{"compound": "sulfur solute at the Σ11[1-10](113) symmetrical tilt grain boundary in face-centered cubic copper", "system": "solute at the Cu site with the most free volume, 1 atom per 0.85 nm²", "method": "r2SCAN meta-GGA", "remark": "this method missed its lab check", "segregation energy from a substitutional site in bulk Cu (negative if bound) [eV]": -0.19}